Simulation summary

- uncovered Mo(110) vs. NH2/NH-terminated amorphous Si3N4 (4.3 and 4.3 per nm² respectively), initial uptake of MoCl5 after the inhibitor imidazole (100 Pa; a full layer wherever it stays), at 10 Pa precursor: transition-state theory on r²SCAN+rVV10 (no better than guessing on published processes) (remark: this method missed its lab check on sticking probabilities; first steps on ideal surfaces, not a film's selectivity; one patch of a glass that a learned potential made; the slab has a lower form; this approach missed its lab check on selectivity; uptake on Mo(110) may be too high; uptake on Si3N4 is rough) log10(R_Mo(110)/R_Si3N4) for uptake at 250 °C 0.0, log10(R_Mo(110)/R_Si3N4) for uptake at 400 °C 0.1, log10(R_Mo(110)/R_Si3N4) for uptake at 550 °C 0.5